| Compound | Space group | System | Theory | Remark | Result |
|---|---|---|---|---|---|
| baddeleyite-type hafnia | - | Nb$_\text{Hf}$–Zr$_\text{Hf}$ pair, charge -1, spin 1, about C1 symmetry, nucleus: O with 3 Hf at 2.12 to 2.20 Å and 1 Nb at 2.25 Å, 2.25 Å from the atom with the most spin | HSE | - | a$_{iso}$(¹⁷O) 1.67 MHz; ¹⁷O anisotropic hfi parameter (A∥ − a)/2 1.03 MHz; ¹⁷O quadrupole coupling constant -1.03 MHz; nuclear quadrupole coupling asymmetry η 0.44; site spin magnetisation (Voronoi-cell integration) 0.047 electrons; net p-electron spin within the atom's projector augmented-wave sphere 0.006 electrons |
| alpha-Al2O3 | R-3c | Zn on Al's site next to Zn on Al's site, charge 0, spin 1, about Ci symmetry, nucleus: O with 3 Al at 1.83 to 1.97 Å and 1 Zn at 2.10 Å, 2.61 Å from the atom with the most spin, mean of 2 alike | HSE | HSE06, which gave the structure, may spread the hole too far | a$_{iso}$(¹⁷O) -1.40 MHz; ¹⁷O anisotropic hfi parameter (A∥ − a)/2 -3.11 MHz; ¹⁷O quadrupole coupling constant 1.92 MHz; nuclear quadrupole coupling asymmetry η 0.51; site spin magnetisation (Voronoi-cell integration) 0.033 electrons; s-orbital spin population in the atom's PAW sphere 0.001 electrons |